Computed values

When AgSbH$_{2}$Cl$_{8}$ [C2/m, monoclinic] is calculated with r2SCAN+rVV10, the electron density-of-states effective mass is 2.8 m₀, the effective density of states at the conduction band edge at room temperature is 1.2e+20 cm^-3, the energy distance from the lowest conduction band to the next is 3.37 eV, the effective mass of holes is 1.8 m₀, the valence band DOS mass is 6.3 m₀ and the effective density of states in the valence band at room temperature is 3.9e+20 cm^-3. We ran r2SCAN shifted to the HSE06 gap on Li5PSe4F2 [Amm2] and found that its long-wavelength refractive index is 2.14, its optical permittivity ε$_{opt}$ is 4.58, its 589 nm refractive index is 2.27, its static electronic birefringence is 0.087, its birefringence Δn at 589 nm is 0.148 and its photon energy hν at the 1 per micron onset of direct absorption is 2.74 eV. We ran r2SCAN+rVV10 on Be2Br3Cl [Cm] and found that its average partial charge on beryllium by Bader partitioning is 1.70 e, its average partial charge on bromine by Bader partitioning is -0.84 e and its average partial charge on chlorine by Bader partitioning is -0.89 e. When Ni$_{3}$ScGe$_{2}$ [P6$_{3}$/mmc, hexagonal] is calculated with r2SCAN, the average partial charge on scandium by Bader partitioning is 1.62 e, the average partial charge on nickel by Bader partitioning is -0.28 e and the average partial charge on germanium by Bader partitioning is -0.39 e. We ran r2SCAN+rVV10 on NpTlH$_{2}$Cl$_{8}$ [P$\bar{1}$, triclinic] and found that its distance between the nearest hydrogen and chlorine atoms is 1.30 Å, its distance between the nearest neptunium and chlorine atoms is 2.49 Å and its distance between the nearest thallium and chlorine atoms is 3.47 Å. When MgPt4Zn3 [I4/mmm] is calculated with r2SCAN, the single-crystal elastic constant C11 is 259 GPa, the single-crystal elastic constant C12 is 141 GPa, the single-crystal elastic constant C13 is 151 GPa, the single-crystal elastic constant C33 is 216 GPa, the single-crystal elastic constant C44 is 86.7 GPa and the single-crystal elastic constant C66 is 110 GPa. When RuPbLi$_{2}$F$_{8}$ [C2/m, monoclinic] is calculated with r2SCAN, the E$_{hull}$ is 71 meV/atom, the cohesive energy is 4.11 eV/atom, the volumetric mass density is 4.90 g/cm3 and the ΔH$_{f}$ (incl. SOC) is -2.467 eV/atom. We ran r2SCAN on Ag$_{5}$Cu [Cm, monoclinic] and found that its average partial charge on copper by Bader partitioning is 0.11 e and its average partial charge on silver by Bader partitioning is -0.02 e. We ran r2SCAN on ZrY$_{3}$P$_{4}$ [Cmmm, orthorhombic] and found that its absorptive part of the interband relative permittivity at 3 eV is 11 and its absorptive part of the interband relative permittivity at 5 eV is 9.2. When Ni2In-type barium fluoride is calculated with r2SCAN shifted to the HSE06 gap, the refractive index at 589 nm (E ⊥ c) is 1.61 and the refractive index at 589 nm for light polarized along c is 1.58. In experiments on BaF2 (Fm-3m), the refractive index is 1.4 (at 10000 nm) and the refractive index is 1.4 (infrared). We ran r2SCAN on Mg2Pd3Bi2 [R3m] and found that its distance between the nearest magnesium and palladium atoms is 2.78 Å and its distance between the nearest palladium and bismuth atoms is 2.79 Å. We ran r2SCAN+rVV10 on Tl$_{2}$Rb$_{3}$Cl$_{3}$F$_{2}$ [I4/mmm, tetragonal] and found that its E$_{hull}$ is 82 meV/atom, its cohesive energy is 3.33 eV/atom, its volumetric mass density is 4.04 g/cm3 and its ΔH$_{f}$ (incl. SOC) is -2.007 eV/atom.